Computed values

[r2SCAN+rVV10] LiCaPtSb (F-43m): shear modulus = 38 GPa, Young's modulus = 98 GPa